Computed values

crystal	space group	functional	result
In3Ga3Sn8	Immm	r2SCAN	atomic volume 26 Å^3/atom
Hf2AlC	#166	r2SCAN	d_NN(Hf–C) 2.26 Å; d_NN(Hf–Al) 3.00 Å
SnSbF5	Cc	r2SCAN	electron effective mass along c 0.80 m0; electron effective mass along the b axis 1.1 m0
V2RhPd	#123	r2SCAN	mean net atomic charge of V from Bader analysis 0.99 e; mean net atomic charge of Rh from Bader analysis -1.00 e; mean net atomic charge of Pd from Bader analysis -0.99 e
NH4NaLi2(SO4)2	#5	r2SCAN	ΔE_hull 0.0 meV per atom; cohesive energy of the solid 4.16 eV per atom; theoretical density 2.18 g/cm³
Fe4Ru8Ga3Ge	R-3m	r2SCAN	logarithmic volume derivative of the magnetic moment 0.70; K 238 GPa
Ba4In3Sn	#25	r2SCAN	total spin mag. moment incl. SO coupling 0.77 μB per formula unit
KEr(SO4)2	P21/c	r2SCAN	atomic volume 13 Å^3/atom